r2SCAN+rVV10 gives K2MnP2S6 in P21/c a shear modulus of 11.7 GPa, a Young's modulus of 29.8 GPa, a Poisson ratio of 0.28, a density of 2.43 g/cm³, a hydrostatic bulk modulus of 20.0 GPa and a universal anisotropy index of 1.9.
r2SCAN+rVV10 gives VTeSe₄ in P-1 a shear modulus of 13.2 GPa, a Young's modulus of 33.5 GPa, a Poisson ratio of 0.27, a density of 5.48 g/cm³, a hydrostatic bulk modulus of 21.8 GPa and a universal anisotropy index of 2.8.
r2SCAN+U predicts that CuNi2O4 in Fd-3m has a shear modulus of 32.1 GPa, a Young's modulus of 91.0 GPa, a Poisson ratio of 0.42, a density of 5.98 g/cm³, a hydrostatic bulk modulus of 187 GPa and a universal anisotropy index of 3.9.
r2SCAN+rVV10 predicts that Sn₃TeSe₈ in R-3m has a shear modulus of 16.6 GPa, a Young's modulus of 42.1 GPa, a Poisson ratio of 0.27, a density of 5.72 g/cm³, a hydrostatic bulk modulus of 24.0 GPa and a universal anisotropy index of 3.7.
r²SCAN gives Ta₄WRh in P4/mmm a shear modulus of 74.0 GPa, a Young's modulus of 201 GPa, a Poisson ratio of 0.36, a density of 16.6 g/cm³, a hydrostatic bulk modulus of 239 GPa and a universal anisotropy index of 0.27.
r2SCAN+rVV10 gives MgAl2Se4 in R-3m a shear modulus of 20.2 GPa, a Young's modulus of 51.1 GPa, a Poisson ratio of 0.27, a density of 3.90 g/cm³, a hydrostatic bulk modulus of 33.5 GPa and a universal anisotropy index of 1.6.
r²SCAN predicts that ordered RhIn₀.₇₅Ga₀.₂₅ in P4/mmm has a shear modulus of 70.2 GPa, a Young's modulus of 186 GPa, a Poisson ratio of 0.33, a density of 10.9 g/cm³, a hydrostatic bulk modulus of 179 GPa and a universal anisotropy index of 0.63.
r²SCAN gives HfZrO in P3m1 a shear modulus of 104 GPa, a Young's modulus of 263 GPa, a Poisson ratio of 0.26, a density of 10.1 g/cm³, a hydrostatic bulk modulus of 180 GPa and a universal anisotropy index of 0.32.
r²SCAN predicts that CuV₃O₈ in P-1 has a shear modulus of 38.5 GPa, a Young's modulus of 94.6 GPa, a Poisson ratio of 0.23, a density of 3.79 g/cm³, a hydrostatic bulk modulus of 35.3 GPa and a universal anisotropy index of 3.9.
r2SCAN+rVV10 gives C2H5IN6PbS in P21/c a shear modulus of 8.2 GPa, a Young's modulus of 22.0 GPa, a Poisson ratio of 0.33, a density of 3.67 g/cm³, a hydrostatic bulk modulus of 21.6 GPa and a universal anisotropy index of 1.9.
r²SCAN gives potassium dithioferrate in C2/c a shear modulus of 11.2 GPa, a Young's modulus of 28.6 GPa, a Poisson ratio of 0.27, a density of 2.64 g/cm³, a hydrostatic bulk modulus of 19.6 GPa and a universal anisotropy index of 1.8. In experiments on KFeS2 (C2/c), the density is 2.663 g/cm³ (pore-free reference density).
r²SCAN predicts that Fe₄CoGe₂ in R-3m has a shear modulus of 63.9 GPa, a Young's modulus of 167 GPa, a Poisson ratio of 0.30, a density of 8.36 g/cm³, a hydrostatic bulk modulus of 140 GPa and a universal anisotropy index of 0.49.
r²SCAN gives Y₂MgNi₄Ga₃ in P-4m2 a shear modulus of 30.2 GPa, a Young's modulus of 82.9 GPa, a Poisson ratio of 0.37, a density of 6.52 g/cm³, a hydrostatic bulk modulus of 105 GPa and a universal anisotropy index of 1.7.
r²SCAN predicts that Cu2ZrTeSe2 in C2/m has a shear modulus of 26.2 GPa, a Young's modulus of 67.9 GPa, a Poisson ratio of 0.29, a density of 6.27 g/cm³, a hydrostatic bulk modulus of 53.4 GPa and a universal anisotropy index of 0.51.
r2SCAN+rVV10 predicts that C₁₀H₆I₂ in Cc has a shear modulus of 3.9 GPa, a Young's modulus of 10.5 GPa, a Poisson ratio of 0.35, a density of 2.61 g/cm³, a hydrostatic bulk modulus of 11.3 GPa and a universal anisotropy index of 13.
r²SCAN predicts that Sr₃MgSb₂O₉ in P-3m1 has a shear modulus of 95.9 GPa, a Young's modulus of 236 GPa, a Poisson ratio of 0.23, a density of 5.87 g/cm³, a hydrostatic bulk modulus of 145 GPa and a universal anisotropy index of 0.02.